- free-standing (001) slab of antipolar orthorhombic (Pbca) Hf$_{0.5}$Zr$_{0.5}$O$_{2}$ with 6 cation layers, indexed on a 10.0 × 5.2 × 5.1 Å cell, Hf and Zr in alternate planes, bare, doped with 1 Ge for Hf per 53 Å² cell, dopants in the middle layers: r2SCAN+rVV10 (remark: not checked against measurements) reaction energy for Ge doping that consumes rutile GeO$_{2}$ and yields monoclinic HfO$_{2}$ 1.101 eV per Ge, abs. change in face-to-face E$_{vac}$ offset (doped vs. undoped) 0.11 eV